formula & space group & case & functional & remark & result \\
\hline
C vacancy near the SiO$_2$/4H-SiC(11$\bar{2}$0) interface & - & in 4H-SiC, d = 5.3 Å from interface 1, site CN = 4 (Si) & HSE06 & one site in one model; this method missed its lab check & ε(+2/+1) − E$_{VBM}$, 4H-SiC 1.53 eV; ε(+2/+1) relative to the conduction band minimum of 4H-SiC, measured downward 1.61 eV; thermodynamic transition level ε(+2/+1) relative to the valence band maximum of amorphous SiO$_2$ 3.91 eV; E$_C$ − E$_t$ (+2/+1, a-SiO$_2$) 3.56 eV; ε(+1/0) − E$_{VBM}$, 4H-SiC 1.59 eV; ε(+1/0) relative to the conduction band minimum of 4H-SiC, measured downward 1.54 eV \\
fluorine-passivated wurtzite ZnO(10$\bar{1}$0) with 11.9 fluorine atoms per nm² & - & ligand transfer F* + AlCl(CH3)2 → CH3* + AlFCl(CH3), which hands CH3 to a top Zn atom (originally bonded to 4 F and 1 O), 1.34 nm^2 surface supercell & HSE06-D3(BJ)//r2SCAN+rVV10 & not checked against measurements; the surface is metastable, as it has a lower form & energy of the most stable bound state found, relative to the separated reactants -2.56 eV; ΔE$_{rxn}$ from the most strongly bound state found to the separated products 2.22 eV \\
hexagonal 2H-MoTe$_2$ (P63/mmc) with Te sites 1% occupied by F (2.6×10²⁰ dopants/cm³) & - & bulk van der Waals crystal, ordered neutral dopants, lattice fixed at undoped-host r2SCAN+rVV10 values, m (Cs) site, without spin-orbit coupling & LAK on r2SCAN+rVV10 geometries & not checked against measurements; another form is close in energy, and other methods may prefer it; other states lie between the host-like edges & calculated shift in bandgap energy from the undoped to the doped crystal (host-like band edges) 0.005 eV \\
the gas-phase protolysis Ni(acac)2 + HCOOH → Ni(HCOO)(acac) + Hacac & - & Hacac: acetylacetone (enol), acac: acetylacetonate & transition-state theory with Eckart tunneling on r2SCAN-D4//ωB97X-D3(BJ) (ωB97X-V for some structures) & the same calculation in ωB97M-V missed its lab check on rates; a ground state's spin is unsure; overstated, as the saddle lies below the reactants; another path may be far faster & log10 of the bimolecular rate constant in cm³/(molecule·s) at 100 °C (high-pressure limit) -15.0; log10 of the bimolecular rate constant in cm³/(molecule·s) at 200 °C (high-pressure limit) -15.0; log10 of the bimolecular rate constant in cm³/(molecule·s) at 300 °C (high-pressure limit) -15.0; log10 of the bimolecular rate constant in cm³/(molecule·s) at 400 °C (high-pressure limit) -14.9 \\
ZrSi$_2$ & Cmcm, No. 63 & Ar trapped at a vacancy of Zr & r2SCAN & not checked against measurements & log10 of the vacancy-to-host-atom ratio at which half of the argon is trapped at 100 °C -45.1; log10 of the vacancy-to-host-atom ratio at which half of the argon is trapped at 400 °C -24.9; log10 of the vacancy-to-host-atom ratio at which half of the argon is trapped at 800 °C -15.5 \\
4H-SiC & P6$_3$mc, No. 186 & (S$_{\mathrm{C}}$ + v$_{\mathrm{Si}}$) complex, 4H polytype, charge +1, spin 3/2, on the hexagonal site of Si and the quasi-cubic site of C, about Cs symmetry, nucleus: Si with 4 C at 1.84 to 1.89 Å, 1.84 Å from the atom with the most spin & r2SCAN on HSE06 geometries & a state with opposed spins is lower; the ground state is unsure & atomic spin population (Voronoi partitioning) 0.006 electrons \\
product complex (PC) for InFI$_2$ + HI → InI$_3$ + HF (protolysis, gas phase) & - & multiplicity: singlet & r2SCAN-D4//ωB97X-D3(BJ) & not checked against measurements & H(298 K) − ΣH(free reactants, 298 K) -106.9 kJ/mol \\
bare Pt(111) surface & - & ordered monolayer of the phosphonic acid C6H7O3P (R-PO(OH)2 → RPO3H* + ½ H2, R = phenyl) & r2SCAN+rVV10 on rev-vdW-DF2 geometries & this kind of calculation missed its lab check; at one density or more, includes a rearrangement of the surface & packing density with the lowest energy per molecule among 3.75, 4.28 and 5 5.00 molecules/nm² \\